1. atomic I adsorbed on Si-terminated IrSi(011) (axes b < a < c) precovered with 2.5 CH2CHCH2 per nm², 1.57 nm² cell: rev-vdW-DF2 net atoms-in-molecules (AIM) charge of the adsorbate -0.14 e, ΔΦ (after minus before adsorption) 0.01 eV, highest harmonic vibrational frequency of the adsorbate 116 cm^-1